weberite-type La3TaO7 (Cmcm) | r2SCAN | calculated density: 7.14 g cm⁻³ | formation energy ΔE_cp relative to the most competing phases: -52 meV/atom | cohesive energy E_c: 7.25 eV atom⁻¹
Ra4ZrO6 (R-3c) | an optimally tuned hybrid (PBE-based) | tuned short-range Fock exchange fraction α: 23.6 % | Wannier spread Ω of the orbital used for tuning: 1.75 Å²
MgCoNi (Amm2, No. 38) | r2SCAN | volume per atom: 13.0 Å3/atom
AgRhS2 (R-3m, No. 166) | HSE06 with spin-orbit coupling where it matters, at 300 K | m*_DOS,h (HSE06): 5.92 m_0
Hf2CuAl3 (R-3m, No. 166), (02-21)-oriented surface | r²SCAN+rVV10 | E_surf: 2.17 J m-2
Ba5O(AsO4)3 (P63/m, No. 176) | r²SCAN, with HSE06's ε∞ | low-frequency dielectric constant: 10.1
BaY2O4 (Pnma, No. 62) | HSE06, of the electrons alone, at long wavelengths | double refraction: 0.026 | refractive index (RI): 1.952
Cd2(SO4)(OH)2 (C2/c, No. 15), (2 0 -1)-oriented surface | r2SCAN | E_surf: 0.51 J m-2